Simulation summary

Ga1 Hf6 In1 N1 in F-43m; r2SCAN meta-GGA; average volume per atom 18.8 Å^3/atom
C6H6N2O4S in Cc, strained +0.75% in shear between [001] and [010]; revM06; calculated energy band gap 5.72 eV
C3 N2 Zr6 in C2/m; BEEF-vdW (remark: doubtful: it includes the strain energy of another functional's geometry); formation energy from the elements -1.22 eV/atom
TaNbInC in P-3m1; r²SCAN+SOC; average volume per atom 15.7 Å^3/atom
antimony trisulfide, atomically thin sheet, uniaxial strain of +1.6% parallel to the shortest primitive vector; r2SCAN meta-GGA; elastic strain energy 1.314 meV atom⁻¹; 2D uniaxial stress σ (positive in tension) 0.632 N/m
ordered Sr2InZn3Sn1.5Ge2.5 in Fmm2; PET-MAD-S 1.6 (machine-learned potential); modulus of rigidity (Hill average) 14.71 GPa; E_Hill 40.39 GPa; Poisson's ratio ν_H in the Hill approximation 0.373; polycrystalline longitudinal sound velocity 3.460 km s⁻¹; speed of sound (shear waves, polycrystal) 1.555 km s⁻¹; θ_D from the mean sound velocity 183.4 K
triiron tetraselenide in Fd-3m; SevenNet-0 (machine-learned potential) (remark: not the ground state); modulus of rigidity (Hill average) 25.66 GPa; E_Hill 64.58 GPa; elastic stiffness coefficient c11 84.62 GPa; elastic stiffness coefficient c12 24.48 GPa; elastic stiffness coefficient c44 23.08 GPa; Poisson's ratio ν_H in the Hill approximation 0.258
anti-La2O3-type magnesium nitride, +1.5% equibiaxial strain in (11-20); DFT (PBEsol); average volume per atom 11.7 Å^3/atom